Computed values

(10-11) boundary between twin-related grains of WC-type MoP
functional: DFT (r2SCAN)
minimum Mo-Mo distance: 3.02 Å
shortest Mo-P contact: 2.43 Å
minimum P-P distance: 2.65 Å

molybdenum (Mo) in #229, tensile axis ∥ [100], all other σij = 0
functional: DFT (r2SCAN)
shortest Mo–Mo bond length at peak stress among bonds present in the unstrained crystal: 2.79 Å
length of the longest original Mo–Mo bond at the stress maximum: 3.55 Å

(114)[1-10] symmetric tilt GB in C11b-structure MoSi2
functional: DFT (r2SCAN)
minimum Mo-Mo distance: 3.12 Å
shortest Mo-Si contact: 2.46 Å
minimum Si-Si distance: 2.28 Å